DFT results

We ran transition-state theory on r2SCAN+rVV10 on the etch step (*O)3Si(OCH3) + HF(g) + HF(g) → (*O)2SiF(OCH3) + *OH + HF(g) (HF breaking the Si-O back bond, with a second HF as the proton's relay) on α-cristobalite SiO2(101) with 4.9 OCH3 per nm² (periodic slab with a lateral area of 1.63 nm²) (remark: this method missed its lab check on barriers; the products lie above the transition state) and found that its log10 of the rate constant of crossing the barrier in s⁻¹ (from the adsorbed state, 25 °C) is -7.5, its log10 of the rate constant of crossing the barrier in s⁻¹ (from the adsorbed state, 250 °C) is 0.3 and its log10 of the rate constant of crossing the barrier in s⁻¹ (from the adsorbed state, 600 °C) is 4.5.
When the reaction N-Ti(NMe2)3* + N2H4 → N-Ti(NMe2)2(NHNH2)* + HNMe2 (co-reactant's ligand exchange; following N-H* + Ti(NMe2)4 → N-Ti(NMe2)3* + HNMe2; the grafted Ti is bonded to one NH of the surface) on β-Si3N4(0001) with 6.0 NH2 and 6.0 NH per nm² (1.50 nm² cell) is calculated with transition-state theory on rev-vdW-DF2//r2SCAN+rVV10 (remark: r2SCAN+rVV10 missed its lab check on barriers), the log10 of the rate constant of crossing the barrier in s⁻¹ (from the adsorbed state, 300 °C) is 6.2 and the log10 of the rate constant of crossing the barrier in s⁻¹ (from the adsorbed state, 400 °C) is 7.3.